Crystal	Symmetry	Case	Theory	Remark	Result
Se5 Sr1 Y4	R-3m, rhombohedral	Lu_{Y} center (site 2 of 2), 6.25% Lu	r2SCAN	-	density of states within about 0.4 eV of the Fermi energy 0.402 states/eV per atom
IrPt	P4/nmm	-	PBEsol	-	density of states within about 0.2 eV of the Fermi energy 1.081 states/eV per atom; average Fermi velocity 4.585 10⁵ m/s
Ir1 Ni1 Pd4	Amm2, orthorhombic	-	MS-PBEl	-	calculated band gap E_g 0.00 eV
Ag1 C1 Cr1 Y2	P4/mmm, tetragonal	Zn_{Ag} center, 1 in 6	PBEsol+DMFT	-	largest long-lived d-shell local moment in the paramagnetic state 2.559 μ_B; maximum instantaneous local moment of a d shell 3.003 μ_B
Zr4N3	R3m	neutral N vacancy (site 1 of 3), 28-atom cell	r2SCAN	-	mean outward displacement of first-shell atoms from the defect site 0.044 Å; maximum host-atom displacement 0.078 Å
Cs1 H5 K1 N1	Cm, monoclinic	-	PBEsol	doubtful: the cell and its end members may not have kept one structure	E_mix (ref. Cs2NH5 and K2NH5, both Cm) 5.663 meV atom⁻¹
cubic SrTiO3	Pm-3m, cubic	In_{Sr} center, 1 in 8	PBEsol	-	net magnetic moment of the simulation cell (spin only) 1 μ_B; largest on-site spin moment 0.420 μ_B
In4 S5 Sc2 Te3	Pm, monoclinic	-	r2SCAN+D3(BJ)	-	mean atomic volume 27.7 Å³ per atom